DFT results

compound & space group & theory & remark & result \\
\hline
CuAuZn6 & P-1 & r2SCAN & metallic, and in good metals electrons carry most of the heat & bulk over shear modulus 2.66; longitudinal sound speed 4.10 km/s; transverse sound speed 2.05 km/s; mean sound speed 2.30 km/s; Debye temperature 281 K; minimum lattice thermal conductivity 0.77 W/(m K) \\
rhombohedral Sc4Ru2PdSn & R-3m & r2SCAN & - & elastic constant (C11) 188 GPa; elastic constant (C12) 105 GPa; elastic constant (C13) 90.2 GPa; elastic constant (C33) 197 GPa; elastic constant (C44) 40.2 GPa; elastic constant (C14) -14.5 GPa \\